{"compound": "Ge₂IrMg₄Pd", "space_group": "P6̄m2", "system": "V_Pd⁰, supercell size: 32 atoms", "method": "r2SCAN", "average DOS within approximately ±0.4 eV of the Fermi level [states/eV per atom]": 0.216}
{"compound": "S₂Se₂SnZr", "space_group": "C2/m", "method": "LDA", "calculated VBM–CBM gap [eV]": 0.00}
{"compound": "FeGeTa", "space_group": "P6₃mc", "system": "(112̄0) surface, 8.1 Å thick layer", "method": "PET-OMat-S (machine-learned potential)", "specific surface energy [J/m²]": 1.92}
{"compound": "In₂S₂Se₂Zn", "space_group": "P1", "system": "I_Se (site 2 of 2), 1-in-10 replacement", "method": "PBEsol", "calculated widest DOS gap near the Fermi level EF [eV]": 1.104, "calculated HOMO-LUMO gap [eV]": 0.000}
{"compound": "La2PtSe", "space_group": "R-3m", "system": "(11-20) surface, 12.4 Å film", "method": "BEEF-vdW", "average DOS within approximately ±0.2 eV of the Fermi level [states/eV per atom]": 0.660}
{"compound": "B₂La₂N₃Ni₂Y", "space_group": "I4/mmm", "system": "(1 0 0) surface, 5.5 Å thick layer", "method": "r²SCAN+rVV10", "electron work function [eV]": 2.81}
{"compound": "Ge₂Ir₃Mn₃SiZr₃", "space_group": "Imm2", "method": "PBEsol", "volume [Å3/atom]": 14.4}
{"compound": "Al₄SrY", "space_group": "F4̄3m", "system": "Srᵢ⁰, supercell size: 24 atoms", "method": "r2SCAN", "average DOS within approximately ±0.4 eV of the Fermi level [states/eV per atom]": 0.412}
{"compound": "PdAu4Ag4", "space_group": "I4/mmm", "system": "(001) surface, 4.0 Å film", "method": "r2SCAN", "remark": "doubtful: the k-mesh, or the interpolation on it, may be too coarse", "average DOS within approximately ±0.2 eV of the Fermi level [states/eV per atom]": 0.329}
{"compound": "Heusler Au₂GdIn", "method": "PBEsol", "average DOS within approximately ±0.4 eV of the Fermi level [states/eV per atom]": 0.558, "spin polarization near EF [%]": -33.85, "maximum local spin moment [Bohr magnetons]": 6.982}
{"compound": "Sc6Te2Se", "space_group": "C2/m", "method": "r²SCAN+SOC", "average DOS within approximately ±0.4 eV of the Fermi level [states/eV per atom]": 0.788}
{"compound": "CuNi₅", "space_group": "P6̄m2", "method": "EAM (force field)", "volume [Å3/atom]": 11.2}
{"compound": "CoY₂Zn", "space_group": "P4/mmm", "system": "(1 1 0) surface, 9.6 Å thick layer", "method": "HSEsol", "net magnetic moment μ [μ_B/atom]": 0.23}
{"compound": "MoNbP₃Ta", "space_group": "Amm2", "system": "Zr_Nb, 1-in-5 replacement", "method": "r2SCAN", "average DOS within approximately ±0.4 eV of the Fermi level [states/eV per atom]": 0.269}
{"compound": "Mg4ZnIn5", "space_group": "P4/mmm", "system": "(101) surface, 12.6 Å film", "method": "r2SCAN", "specific surface energy [J/m²]": 0.60}
{"compound": "PbTe₃", "space_group": "P4/nmm", "system": "(1 0 0) surface, 8.9 Å thick layer", "method": "HSE06", "remark": "doubtful: it includes the strain energy of another functional's geometry", "specific surface energy [J/m²]": 0.12}
{"compound": "Ga2Sn2Bi", "space_group": "P4/mbm", "method": "PBEsol", "calculated VBM–CBM gap [eV]": 0.00}
{"compound": "HgSe₂Tl₂", "space_group": "Pbam", "system": "(0 1 0) surface, 22.8 Å thick layer", "method": "HISS", "E_vac − E_VBM [eV]": 5.68}
{"compound": "Co₄Si₄TaTi₃", "space_group": "Pmm2", "method": "PET-OMat-S (machine-learned potential)", "enthalpy of formation [eV atom⁻¹]": -0.47}
{"compound": "AlPd₆Ta", "space_group": "P4/mmm", "system": "Oᵢ⁰, supercell size: 32 atoms, reference: pure elements", "method": "LDA", "remark": "doubtful: it includes the strain energy of another functional's geometry", "defect formation energy [eV]": -0.85}
{"compound": "K₂Ni₃Se₄", "space_group": "Fddd", "system": "(0 1 0) surface, 7.8 Å thick layer", "method": "PBEsol", "electron work function [eV]": 4.14}
{"compound": "Mg2Sc2Ir4B", "space_group": "I4/mmm", "system": "(101) surface, 9.4 Å film", "method": "HSE06", "calculated VBM–CBM gap [eV]": 0.00}
{"compound": "AlCV₂ MAX phase", "system": "Ti_V, 1-in-16 replacement", "method": "PBEsol", "average DOS within approximately ±0.4 eV of the Fermi level [states/eV per atom]": 0.527}
{"compound": "AgNi₂Pd₆Sn₃", "space_group": "C2/m", "method": "PBEsol", "volume [Å3/atom]": 15.2}